Sc2PbHfO6 (R3)
functional: DFT (PBEsol)
orientationally averaged effective hole mass (harmonic average): 8.153 m_e

Al2 B1 Ga1 N4 (I-42m, no. 121)
functional: r2SCAN meta-GGA
orientationally averaged effective hole mass (harmonic average): 0.613 m_e

Al2 Au2 S3 Se1 (P1, no. 1)
functional: r2SCAN meta-GGA
orientationally averaged effective hole mass (harmonic average): 0.444 m_e
maximum zone-centre vibrational frequency of the computational cell: 436.5 cm-1
E_mix (ref. AuAlS2 and AuAlSe2, both C2/c): 8.787 meV/atom

Br1 Cl4 Nb1 Rb2 Se1 (I4mm, no. 107)
functional: r²SCAN+D3(BJ)-ATM
orientationally averaged effective hole mass (harmonic average): 1.626 m_e
maximum zone-centre vibrational frequency of the computational cell: 346.2 cm-1
E_mix (ref. Rb2NbSeCl5 and Rb2NbSeBr5, both I4mm): -4.368 meV/atom

Li1 Sb1 Se2 (R-3m, no. 166)
functional: DFT (PBEsol)
orientationally averaged effective hole mass (harmonic average): 0.660 m_e
G_Hill: 26.49 GPa
aggregate Young's modulus Y (VRH): 66.05 GPa
elastic modulus C11: 90.43 GPa
elastic modulus C12: 27.02 GPa

Ca2 Ga1 Nb1 O6 (I4/m, no. 87)
functional: DFT-LDA
remark: doubtful
orientationally averaged effective hole mass (harmonic average): 2.227 m_e

Li2 Na1 O4 Ta1 (C2/m, no. 12)
functional: DFT (PBEsol)
remark: doubtful
orientationally averaged effective hole mass (harmonic average): 1.207 m_e

Br1 Cl1 Fr2 I4 K4 (Cm, no. 8)
functional: AM05
remark: doubtful
orientationally averaged effective hole mass (harmonic average): 1.891 m_e

Al2 B3 Ga2 P7 (I-4m2, no. 119)
functional: DFT (PBEsol)
orientationally averaged effective hole mass (harmonic average): 0.284 m_e
G_Hill: 70.57 GPa
aggregate Young's modulus Y (VRH): 174.7 GPa
elastic modulus C11: 213.4 GPa
elastic modulus C12: 35.72 GPa

Ca2 Mg1 Se3 (Cc, no. 9)
functional: rMS-RPBEl
remark: doubtful
orientationally averaged effective hole mass (harmonic average): 5.793 m_e

Hg4 Se1 Te3 (Pm, no. 6)
functional: HSE06+D3(BJ)
orientationally averaged effective hole mass (harmonic average): 0.161 m_e
E_mix (ref. HgSe and HgTe, both Pnma): 6.306 meV/atom

Ba2 Ca2 O1 P2 (I4/mmm, no. 139)
functional: r²SCAN-L
orientationally averaged effective hole mass (harmonic average): 0.348 m_e

Ge1 Li2 Mg1 S2 Se2 (C2, no. 5)
functional: HSE06 hybrid DFT
remark: doubtful
orientationally averaged effective hole mass (harmonic average): 0.732 m_e

LiGaSTe (Cc)
functional: DFT (PBEsol)
remark: doubtful
orientationally averaged effective hole mass (harmonic average): 0.478 m_e

Ca1 Mg1 Se2 (R-3m, no. 166)
functional: DFT-LDA
orientationally averaged effective hole mass (harmonic average): 0.376 m_e

Ag2 O5 Se2 Sr3 Y2 (I4/mmm, no. 139)
functional: DFT-LDA
orientationally averaged effective hole mass (harmonic average): 0.681 m_e

Cd2 Mg1 O5 Zn2 (R3m, no. 160)
functional: AM05
orientationally averaged effective hole mass (harmonic average): 0.362 m_e

Au1 Ba2 N1 (R3m, no. 160)
functional: r2SCAN meta-GGA
remark: doubtful
orientationally averaged effective hole mass (harmonic average): 1.190 m_e

K2O (P42/mnm)
functional: r2SCAN meta-GGA
remark: doubtful
orientationally averaged effective hole mass (harmonic average): 4.043 m_e

Cd1 O4 Zn3 (P-4m2, no. 115)
functional: r2SCAN meta-GGA
orientationally averaged effective hole mass (harmonic average): 0.387 m_e

MgZnSi2SbP3 (P1)
functional: DFT (PBEsol)
orientationally averaged effective hole mass (harmonic average): 0.253 m_e
G_Hill: 35.82 GPa
aggregate Young's modulus Y (VRH): 92.11 GPa
maximum zone-centre vibrational frequency of the computational cell: 464.5 cm-1
E_mix (ref. MgZnSi2P4 and MgZnSi2Sb4, both I-4): 31.07 meV/atom
νH: 0.286

AgZn2I5 (P1)
functional: rev-vdW-DF2
remark: doubtful
orientationally averaged effective hole mass (harmonic average): 2.390 m_e

F6 In1 Nb1 (Fm-3m, no. 225)
functional: r2SCAN meta-GGA
orientationally averaged effective hole mass (harmonic average): 1.137 m_e

CaSn2O5 (C2/c)
functional: AM05
orientationally averaged effective hole mass (harmonic average): 2.174 m_e